First-principles data

When Ba2CoCuN [P4/mmm] (on the lattice of Ba2CoAuN) is calculated with HSE06, the D(E) averaged from about 0.2 eV below to about 0.2 eV above E_F is 0.325 states/eV per atom.
We ran LDA on Li7Ni2 [P-31m, #162] (same cell size and shape as Li7Au2) and found that its D(E) averaged from about 0.2 eV below to about 0.2 eV above E_F is 0.632 states/eV per atom.
When AuAlTeSe [P4mm, #99] is calculated with r2SCAN, the D(E) averaged from about 0.2 eV below to about 0.2 eV above E_F is 0.226 states/eV per atom.
When Pd2Cu2Sn [C2/m] (+3% biaxial strain in the (001) plane) is calculated with MS-B86bl, the D(E) averaged from about 0.2 eV below to about 0.2 eV above E_F is 0.395 states/eV per atom, the E_strained − E_unstrained is 9.018 meV atom⁻¹ and the average in-plane stress (tensile positive) is 3.251 GPa.
When AlGaSe2Te [R3m, #160] (at 8 GPa) is calculated with rev-vdW-DF2, the D(E) averaged from about 0.2 eV below to about 0.2 eV above E_F is 0.251 states/eV per atom.
We ran r2SCAN on In4GaAs3Bi2 [Imm2] and found that its D(E) averaged from about 0.2 eV below to about 0.2 eV above E_F is 0.441 states/eV per atom.
When Ag4Co [Ibam] (+1.5% uniaxial strain along [100]) is calculated with r²SCAN+SOC, the D(E) averaged from about 0.2 eV below to about 0.2 eV above E_F is 0.433 states/eV per atom, the largest atomic spin magnetic moment is 1.938 μB and the largest single-atom μ_orb (magnitude) is 0.078 μB.
We ran r²SCAN+rVV10 on TaWCo3Ni3 [Amm2, #38] and found that its D(E) averaged from about 0.2 eV below to about 0.2 eV above E_F is 0.508 states/eV per atom.
When CrMn2Ni [Fm-3m, #225] is calculated with LDA (VWN) (remark: doubtful), the D(E) averaged from about 0.2 eV below to about 0.2 eV above E_F is 1.278 states/eV per atom, the avg. Fermi velocity v_F is 2.006 10⁵ m/s, the spin polarization P close to the Fermi level is -32.61 % and the largest atomic spin magnetic moment is 2.724 μB.
When 1T-titanium ditelluride [P-3m1, #164] (ε_biax = -1% in the (11-20) plane) is calculated with rVV10, the D(E) averaged from about 0.2 eV below to about 0.2 eV above E_F is 0.521 states/eV per atom, the avg. Fermi velocity v_F is 3.777 10⁵ m/s, the E_strained − E_unstrained is 1.459 meV atom⁻¹ and the average in-plane stress (tensile positive) is -0.744 GPa.
We ran PBEsol on PtNi2CuTi4 [P4mm] (on the lattice of PtNi2CuAl4) and found that its D(E) averaged from about 0.2 eV below to about 0.2 eV above E_F is 1.357 states/eV per atom, its elastic tensor component C11 is 214.8 GPa, its elastic tensor component C12 is 264.0 GPa, its elastic tensor component C13 is 272.9 GPa, its elastic tensor component C33 is 230.6 GPa and its elastic tensor component C44 is 75.59 GPa.
When LaP2 (lanthanum diphosphide) [Fm-3m, #225] is calculated with LDA, the D(E) averaged from about 0.2 eV below to about 0.2 eV above E_F is 0.957 states/eV per atom and the avg. Fermi velocity v_F is 5.653 10⁵ m/s.
When TiMoCo5Pt [Pmm2, #25] is calculated with PBEsol, the D(E) averaged from about 0.2 eV below to about 0.2 eV above E_F is 0.909 states/eV per atom, the modulus of rigidity (Hill average) is 152.8 GPa, the VRH-averaged elastic modulus E is 385.2 GPa, the Poisson's ratio (Voigt–Reuss–Hill average) is 0.260, the speed of sound (longitudinal, polycrystalline) is 6.477 km s⁻¹ and the aggregate shear-wave velocity V_S is 3.688 km s⁻¹.
When MnAu3Cu [C2/c, #15] is calculated with PBEsol, the D(E) averaged from about 0.2 eV below to about 0.2 eV above E_F is 0.408 states/eV per atom, the spin polarization P close to the Fermi level is -24.36 % and the largest atomic spin magnetic moment is 3.892 μB.
When Sc2PdSi2 [C2/m, #12] is calculated with optB86b-vdW (remark: doubtful: the average over energy may be far from the value at the Fermi level itself, and can even change the other way), the D(E) averaged from about 0.2 eV below to about 0.2 eV above E_F is 0.725 states/eV per atom.
We ran MS-PBEl on Pd2BiTe [P-6m2, #187] and found that its D(E) averaged from about 0.2 eV below to about 0.2 eV above E_F is 0.506 states/eV per atom and its avg. Fermi velocity v_F is 6.129 10⁵ m/s.